Simulation summary

With r²SCAN, we obtain for Cd₄HgS₂Se₃ in R3m a lowest optical phonon at the zone centre (negative if imaginary) of 19.07 cm⁻¹.
Calculations on Ta2NbMoS8 in Pmm2 with HSE06+D3(BJ) yield a lowest optical phonon at the zone centre (negative if imaginary) of 28.05 cm⁻¹.
Calculations on SbBP2 in P3m1 with r²SCAN yield a lowest optical phonon at the zone centre (negative if imaginary) of -30.74 cm⁻¹.
Calculations on IF5 in Cmc21 with rVV10 yield a lowest optical phonon at the zone centre (negative if imaginary) of -40.17 cm⁻¹.
With HSE06, we obtain for Pt2AuAg3 in P4/mmm (at 3 GPa) a lowest optical phonon at the zone centre (negative if imaginary) of 48.88 cm⁻¹.
With PET-MAD-S 1.6 (machine-learned potential), we obtain for In5Cu in P-3m1 a lowest optical phonon at the zone centre (negative if imaginary) of 15.09 cm⁻¹.
Calculations on InAl₄BSb₆ in P3m1 with r²SCAN yield a lowest optical phonon at the zone centre (negative if imaginary) of 29.28 cm⁻¹.
With r²SCAN, we obtain for In₃P₂N in I4̄m2 (remark: doubtful: differences from other cells or methods may come from unequal k-meshes, smearings or other settings) a lowest optical phonon at the zone centre (negative if imaginary) of 59.78 cm⁻¹.
With r2SCAN+rVV10, we obtain for TiZrSnSe₆ (titanium zirconium tin selenide) in R3 a lowest optical phonon at the zone centre (negative if imaginary) of 43.46 cm⁻¹.
Calculations on Ga₄B₃Sb₇ in R3m with PET-OMAD-S (machine-learned potential) (remark: metallic, and in good metals electrons carry most of the heat; the lattice part leaves out scattering by electrons, so may be too high) yield a lowest optical phonon at the zone centre (negative if imaginary) of 26.12 cm⁻¹, a mean lattice thermal conductivity at 300 K of 17.51 W/(m K), a lattice thermal conductivity across the c axis at 300 K of 20.30 W/(m K), a lattice thermal conductivity along the c axis at 300 K of 11.92 W/(m K) and a mean lattice thermal conductivity at 300 K with a single isotope of each element of 18.06 W/(m K).
Calculations on CuNbO₃ (copper niobium oxide) in C2/m (-1% equibiaxial strain in (001)) with PBEsol yield a lowest optical phonon at the zone centre (negative if imaginary) of 36.66 cm⁻¹.
Calculations on Mg₂CdZn₂Se₅ (magnesium cadmium zinc selenide) in I4̄m2 (cell parameters taken from Mg₂CdZn₂S₅) with PBEsol yield a lowest optical phonon at the zone centre (negative if imaginary) of -30.38 cm⁻¹, a mean electronic relative permittivity of 6.163, a long-wavelength refractive index (mean over directions) of 2.483 and a birefringence (extraordinary less ordinary index) of -0.022.
Calculations on ZnY₃N (zinc yttrium nitride) in Pmmm (cell parameters taken from MgY₃N) with HSE12s yield a lowest optical phonon at the zone centre (negative if imaginary) of 63.10 cm⁻¹.
With r2SCAN+D3(BJ), we obtain for dichlorodifluoromethane (CCl₂F₂) in Fdd2 (at 6 GPa) a lowest optical phonon at the zone centre (negative if imaginary) of -29.59 cm⁻¹.
Calculations on Y₂TiNiCu₂Al₃ in Amm2 with PBEsol yield a lowest optical phonon at the zone centre (negative if imaginary) of 98.96 cm⁻¹, an electron-phonon coupling constant λ of 0.599 and an electrons' mean free path at 300 K of 2.311 nm.
With LDA, we obtain for CdAlPS in R3m a lowest optical phonon at the zone centre (negative if imaginary) of 69.12 cm⁻¹.
With r²SCAN, we obtain for niggliite (PtSn) a lowest optical phonon at the zone centre (negative if imaginary) of 74.39 cm⁻¹.
With r²SCAN, we obtain for the Cs-Cd-Bi compound CsCdBi in P4/nmm a lowest optical phonon at the zone centre (negative if imaginary) of 15.83 cm⁻¹.
Calculations on Sb2O5 in Fdd2 (+2% biaxial strain in the (001) plane, other dimensions held) with PBEsol yield a lowest optical phonon at the zone centre (negative if imaginary) of 84.67 cm⁻¹.
With PBEsol, we obtain for the Ca-Sn compound CaSn₂ in P3̄m1 (+4.5% strain applied along the [112̄0] axis) a lowest optical phonon at the zone centre (negative if imaginary) of 133.7 cm⁻¹.
With r²SCAN, we obtain for VPt2Ag in P4/mmm a lowest optical phonon at the zone centre (negative if imaginary) of 82.09 cm⁻¹.
With PBEsol, we obtain for CaZnSi₂N₄ in I4̄ a lowest optical phonon at the zone centre (negative if imaginary) of 171.7 cm⁻¹, a mean electronic relative permittivity of 5.385, a mean lattice thermal conductivity at 300 K of 8.478 W/(m K), a lattice thermal conductivity across the c axis at 300 K of 8.880 W/(m K), a lattice thermal conductivity along the c axis at 300 K of 7.674 W/(m K) and a mean lattice thermal conductivity at 300 K with a single isotope of each element of 8.597 W/(m K).
With PBEsol, we obtain for NaCdGaTe₃ (sodium cadmium gallium telluride) in Cm a lowest optical phonon at the zone centre (negative if imaginary) of 15.00 cm⁻¹.
Calculations on TiTaSb in I4/mmm (+5.4% shear strain between [001] and [110]) with r²SCAN yield a lowest optical phonon at the zone centre (negative if imaginary) of 97.99 cm⁻¹.
With PBEsol, we obtain for GeSiC₂ in R3m (at 10 GPa) a lowest optical phonon at the zone centre (negative if imaginary) of 155.2 cm⁻¹ and a lattice thermal conductivity along the c axis at 300 K of 152.3 W/(m K).
Calculations on BaSrF₂ (barium strontium fluoride) in R3̄m (biaxially strained by +3% in the (0001) plane, cell otherwise fixed) with PET-MAD-S 1.6 (machine-learned potential) yield a lowest optical phonon at the zone centre (negative if imaginary) of 74.13 cm⁻¹.
Calculations on MgTlSb (magnesium thallium antimonide) in P4/nmm with LDA yield a lowest optical phonon at the zone centre (negative if imaginary) of 40.38 cm⁻¹.
With PBEsol, we obtain for niobium arsenide (NbAs) in I4₁md (biaxially strained by +2% in the (110) plane, cell otherwise fixed) a lowest optical phonon at the zone centre (negative if imaginary) of 142.0 cm⁻¹.
With HSE06, we obtain for the Zr-Cu-Ga compound ZrCu₂Ga in Fm3̄m (-0.75% strain applied along the [111] axis) a lowest optical phonon at the zone centre (negative if imaginary) of 142.2 cm⁻¹.
With PET-OMAD-S (machine-learned potential), we obtain for Ga5PAsSb3 in R3m (+1.6% biaxial strain in the (10-10) plane, other dimensions held) a lowest optical phonon at the zone centre (negative if imaginary) of 34.40 cm⁻¹.
With PET-OMat-S (machine-learned potential), we obtain for NaCaP (sodium calcium phosphide) in F4̄3m a lowest optical phonon at the zone centre (negative if imaginary) of 194.1 cm⁻¹, a mean lattice thermal conductivity at 300 K of 6.508 W/(m K) and a mean lattice thermal conductivity at 300 K with a single isotope of each element of 6.559 W/(m K).
With r²SCAN, we obtain for InGeTe2 in R-3m a lowest optical phonon at the zone centre (negative if imaginary) of 40.88 cm⁻¹.